Computed values

HSE06+D3(BJ) gives ordered AuBr1.5Cl0.5 (space group Pm) (2 GPa) (remark: doubtful: the run may have ended in a false, metastable or unconverged electronic or spin state) a calculated band gap of 0.00 eV.